Simulation summary

According to r2SCAN+rVV10, BaTm2Te4 (Pnma) has an average partial charge on barium by Bader partitioning of 1.41 e, an average partial charge on thulium by Bader partitioning of 1.81 e and an average partial charge on tellurium by Bader partitioning of -1.26 e.